{"compound": "adsorbate-free Rh(111)", "system": "surface Rh atom (bonded to H and 9 Rh, and to S of the adsorbate; 0.1 Å above the adsorbate-free surface's top heavy atom; one of 2 alike) beside reacted H2S (split into S (on Rh) and 2 × H (on Rh)), at a coverage of 1.01/nm²", "method": "PBEsol ΔSCF on r²SCAN+rVV10 geometries", "remark": "other products may be lower", "Rh 3d5/2 XPS peak position on a Fermi-referenced binding-energy scale calibrated with one measured line [eV]": 307.10, "binding energy offset of the rhodium 3d5/2 photoemission peak from the substrate's own peak [eV]": -0.12}